Calculated properties

With r²SCAN, we obtain for Cr2Si (Immm) a maximum local magnetic moment of 1.91 μB, a magnetization of 0.65 T and a Fermi-level spin polarization magnitude of 95 %.

Calculations on hexagonal Fe3GaIn3MnO12 (P6_3/mmc) with r2SCAN+U (remark: the magnetic order is undecided) yield a maximum local magnetic moment of 3.82 μB and a magnetization of 0.00 T.

Calculations on tetragonal NaNi3O6 (I4_1/amd) with r2SCAN+U+rVV10 yield a maximum local magnetic moment of 0.96 μB, a magnetization of 0.00 T and an energetic preference for ferromagnetism over the lowest-lying alternative ordering of -1 meV per magnetic atom.

Calculations on hexagonal Co4GaMn2 (P6_3/mmc) with r²SCAN yield a maximum local magnetic moment of 3.26 μB, a magnetization of 1.75 T, a Fermi-level spin polarization magnitude of 29 % and an energetic preference for ferromagnetism over the lowest-lying alternative ordering of 80 meV per magnetic atom.